DFT results

compound; symmetry; theory; result
BaNi12B6; R-3m; r2SCAN; "Ba 5d PDOS at EF (states/eV/Ba atom) 0.23; Ni 3d PDOS at EF (states/eV/Ni atom) 0.50; B 2p PDOS at EF (states/eV/B atom) 0.30"
TiZn3; P63/mmc; r2SCAN; "Ti 3d PDOS at EF (states/eV/Ti atom) 1.38; Zn 3d PDOS at EF (states/eV/Zn atom) 0.014"